At the HSE06 level, the C-Si pair ($\mathrm{C_{As}}$–$\mathrm{Si_{Ga}}$) in zinc blende gallium monoarsenide (F-43m) (ground-state configuration in each charge state) shows a V$_{rel}$ (q = 0) of -33.8 Å3, a dE_f/dε for biaxial strain in the (001) plane, tension positive, q = 0 of 175 meV/%, a strain derivative of the defect formation energy for uniaxial stress along [110] (tensile strain positive), charge state 0, minimum over defect orientations of 80 meV/% and a strain sensitivity of the defect formation energy under [110] uniaxial tensile stress, signed maximum over orientations (q = 0) of 91 meV/%.
At the HSE06 level, the C-Cl pair ($\mathrm{C_{Si}}$–$\mathrm{Cl_{C}}$) in 4H-carborundum (ground-state configuration in each charge state) (remark: not checked against measurements) shows a trace of the relaxation volume tensor for q = +2, E$_F$ at the VBM of 1.9 Å3, a relaxation volume in charge state +2 with the Fermi level at the conduction band minimum of 2.7 Å3, a strain derivative of the defect formation energy, dE_f/dε, for biaxial tension in the (001) plane, q = +2, E$_F$ at the VBM of -173 meV/%, a strain derivative of the defect formation energy for uniaxial stress along [100] (tensile strain positive), charge state +2, E$_F$ at the VBM, minimum over defect orientations of -112 meV/% and a maximum strain derivative of the defect formation energy over orientations, uniaxial tension along [100], charge state +2, Fermi level at the VBM of 18 meV/%.